Calculated properties

crystal; case; method; remark; quadrupole coupling C_Q of ⁷¹Ga [MHz]; field-gradient asymmetry η
reduced-density amorphous InGaZnO4 (ρ = 5.24 g cm⁻³); "Ga atom (bonded to 4 O; 3.76 Å from the defect) at interstitial H (charge -1; as H on metal; nearest metals In at 1.8 Å, In at 1.9 Å, Zn at 2.8 Å, Zn at 3.0 Å and Zn at 3.3 Å)"; DFT-r2SCAN; "such values missed their lab check; a learned potential made the glass; usually not the lowest form at this charge; includes a lasting rearrangement of the glass"; 17.1; 0.56